crystal, symmetry, functional, inverse screening length [Å⁻¹]
SrZnAs2O7, "P21/c, #14", a fit to the RPA's screening (on r2SCAN's bands), 1.36
hexagonal ZnSe, -, a fit to the RPA's screening (on r2SCAN's bands), 1.23
Si3As4, "P-43m, #215", a fit to the RPA's screening (on r2SCAN's bands), 1.24
Ba3In2O6, "I4/mmm, #139", a fit to the RPA's screening (on r2SCAN's bands), 1.34
Hg2CdZnS4, "I-42m, #121", a fit to the RPA's screening (on r2SCAN's bands), 1.23
Ba3P6O6N8, "P-3, #147", a fit to the RPA's screening (on r2SCAN's bands), 1.41
ordered In0.25Al0.75Sb, "P-43m, #215", a fit to the RPA's screening (on r2SCAN's bands), 1.12
CuAu-ordered GaAlN2, P-4m2, a fit to the RPA's screening (on r2SCAN's bands), 1.41